{"compound": "SiO₂ (CFI framework, T = 250 K, p = 1 bar)", "method": "PBE-D3(BJ)", "excess energy over the quartz structure [kJ/mol per T]": 9.08}
{"compound": "Ga₂I₃", "space_group": "P2₁/c", "system": "(110) facet, against: Si", "method": "r²SCAN+rVV10", "semilocal IP [eV]": 5.95, "E_vac − E_CBM (semilocal DFT) [eV]": 3.43}
{"compound": "FeInB₂O₆", "space_group": "R3̄", "method": "r²SCAN+U", "total magnetic moment per atom [μB per atom]": 0.0}
{"compound": "Cu₂Y", "space_group": "P6/mmm", "method": "DFT-r2SCAN", "total magnetic moment per atom [μB per atom]": 0.0}
{"compound": "Heusler alloy TiRu₂Ge", "method": "DFT-r2SCAN", "E_form [eV atom⁻¹]": -0.8}
{"compound": "BeBaSe₂", "space_group": "C2/c", "method": "r²SCAN+rVV10", "total magnetic moment per atom [μB per atom]": 0.0}
{"compound": "CsSbF6", "space_group": "R-3", "method": "r²SCAN+rVV10", "total magnetic moment per atom [μB per atom]": 0.0}
{"compound": "BiAuRa", "space_group": "P6₃/mmc", "method": "r²SCAN+rVV10", "volume per atom [Å³/atom]": 34}
{"compound": "Ga3InSb4 at −2% strain", "method": "golden rule with model ε(q) on k·p from HSE with spin-orbit coupling, exact exchange interpolated by composition", "log₁₀ C_n (direct Auger) [cm⁶/s]": -29.54, "log₁₀ C_hhe (direct) [cm⁶/s]": -27.40}
{"compound": "MAB phase AlMo₂B₂", "method": "r²SCAN+rVV10", "volume per atom [Å³/atom]": 11}
{"compound": "AlAs on GaAs at +0% strain, cation first", "method": "r²SCAN", "remark": "positive if it keeps its carrier in the second material", "valence band offset [eV]": 0.449, "conduction band edge discontinuity at the interface [eV]": 0.364}
{"compound": "CuLa₃SiS₇", "space_group": "P6₃", "method": "DFT-r2SCAN", "total magnetic moment per atom [μB per atom]": 0.0}